{"compound": "Mg₂ZrS₄", "space_group": "No. 12", "method": "r²SCAN", "density ρ [g/cc]": 2.763, "average nearest-neighbour interatomic distance [Å]": 2.473, "a [Å]": 13.53, "lattice constant b [Å]": 3.913, "cell length c [Å]": 6.311, "β (conventional cell) [°]": 105.3}
{"compound": "Ca₆GeO₈", "space_group": "No. 225", "method": "r²SCAN", "density ρ [g/cc]": 3.497, "average nearest-neighbour interatomic distance [Å]": 2.177, "a [Å]": 9.427, "Ca-site bond length averaged over the 6 nearest neighbours [Å]": 2.378}
{"compound": "W4Cu", "space_group": "I4/m", "method": "r²SCAN", "density ρ [g/cc]": 17.41, "average nearest-neighbour interatomic distance [Å]": 2.671, "a [Å]": 6.923, "cell length c [Å]": 3.180, "Cu-site bond length averaged over the 14 nearest neighbours [Å]": 2.882}
{"compound": "Zn₆In₂N", "space_group": "No. 225", "method": "r²SCAN", "density ρ [g/cc]": 7.482, "average nearest-neighbour interatomic distance [Å]": 2.357, "a [Å]": 8.265, "d_avg (Zn site to first-shell neighbours) [Å]": 2.194}